Computed values

Compound, Space group, Case, Theory, Result
CuFe₃₁, "Fm3̄m, #225", -, r2SCAN, average volume per atom 11.7 Å3/atom
InO₃Sc, "R3̄, #148", -, G0W0 with spin-orbit coupling, calculated energy gap 5.35 eV
Ag₃PbSe₄, "I4̄2m, #121", -, r2SCAN+rVV10, G 9 GPa; Young's modulus of elasticity 24 GPa
Al₂₄In₇P₃₂Sc, "P4̄3m, #215", -, r2SCANh, calculated band gap with SOC 2.42 eV; density 2.98 g/cm^3; ΔE vs. competing phases 36 meV atom⁻¹
SrAg3As2, C2/m, -, r2SCAN+rVV10, average volume per atom 21.1 Å3/atom
MnCoGa, I4mm, -, r2SCAN, density 7.94 g/cm^3; ΔE vs. competing phases -6 meV atom⁻¹; crystal binding energy relative to isolated atoms 3.85 eV/atom; DOS at EF 0.17 per eV per atom
AsNbO₄, "Pnna, #52", -, HSE06, net spin moment 0.00 μB per atom
(101̄2) Ge₂LaNi₃ surface, "P6₃/mmc, #194", spin polarisation off, r2SCAN, work function 3.89 eV
(110) zinc-blende SeZn surface, "F4̄3m, #216", -, r2SCAN, r2SCAN molecular adsorption energy of H₂ -0.05 eV
(012) Ba₂₄O₃₆Sr₁₁Zn surface, "Pm, #6", -, r2SCAN, specific surface energy 0.59 J/m^2
MnO₆Sb₂, "P321, #150", element: Cu, the filling of voids (a learned potential's choice of filling), inserted Cu per f.u. 1
(210) Ba₃Sn₂ surface, "P4/mbm, #127", -, r2SCAN, specific surface energy 0.49 J/m^2
CeRh2Au, Fm-3m, (311) surface, r2SCAN, specific surface energy 1.07 J/m^2
double perovskite GeLa₂MgO₆, -, -, "HSE06 with spin-orbit coupling where it matters, at 300 K", n-type DOS effective mass md* at the HSE06 level 1.59 m_0
(011̄8) As₄GeRh₁₀ surface, "R3̄m, #166", -, r2SCAN, specific surface energy 1.65 J/m^2
Ca16CrMo15O48, P-1, -, r2SCAN+U, net spin moment 0.03 μB per atom
Mo₃NZn₂, "P4₁32, #213", C interstitial defect, r2SCAN, net cell magnetic moment change ΔM for one added C atom 0.00 μ_B
2H-Se₂W, -, S interstitial defect, the study of a defect in HSE06 (with r2SCAN+rVV10's lattice and size correction), donor ionisation energy EC − ED calculated with HSE06 1.51 eV; deepest defect level from the nearest band edge (HSE06) 0.02 eV
Ir₂Ni₃, "R3̄m, #166", -, r2SCAN, highest magnetic moment on any atom 0.95 μ_B; saturation magnetisation μ_0M_s 0.67 T; modulus of the electron spin polarization P(EF) 36 %; energy gain of the FM state over the most stable alternative spin configuration 16 meV per magnetic atom
O₆Sb₂W, "Fmm2, #42", -, r2SCAN+rVV10, G 48 GPa; Young's modulus of elasticity 116 GPa
Ba₂I₆Sr, "P6̄2m, #189", -, HSE06, calculated minimum direct band gap 3.70 eV; calculated band gap with SOC 3.34 eV
C₆H₄B₂N₂SeCl₆, "C2/c, #15", Ga substituting for C, "r2SCAN+rVV10, against HSE06's band edges", donor ionisation energy (EC − ED) 1.93 eV; energy separation between the deepest defect level and the nearest band edge 0.68 eV
C₂FeSc₂, "C2/m, #12", -, r2SCAN, highest magnetic moment on any atom 2.01 μ_B; saturation magnetisation μ_0M_s 0.00 T; modulus of the electron spin polarization P(EF) 0.00 %; energy gain of the FM state over the most stable alternative spin configuration -166 meV per magnetic atom
FGaO, "Pmn2₁, #31", -, HSE06, calculated energy gap 4.15 eV